clean Cu2O(111) surface, surface Cu atom (bonded to 2 O; 0.7 Å below the surface's top heavy atom; one of 12 alike) | r2SCAN+rVV10 (remark: another termination may be more stable; the surface is metastable, as it has a lower form) | shortest bond length Cu-O: 1.80 Å | longest bond length Cu-O: 1.84 Å